r2SCAN+D3(BJ) predicts that RhCuAl4 (P3m1) has a density of states within about 0.2 eV of the Fermi level of 0.375 states/eV per atom, a Drude plasma energy (mean over directions) of 6.795 eV, a Drude plasma energy (in the basal plane) of 6.746 eV, a Drude plasma energy (along c) of 6.893 eV, a resistivity times mean free path, ρλ (mean over directions) of 9.778 10⁻¹⁶ Ω m² and a resistivity times mean free path, ρλ (in the basal plane) of 9.848 10⁻¹⁶ Ω m².